Computed values

| formula | symmetry | method | calculated largest gap near EF [eV] | calculated energy of the lowest unoccupied state relative to the highest occupied state [eV] |
|---|---|---|---|---|
| LiPS3 | C2/m | HSE06@PBE | 2.871 | 2.871 |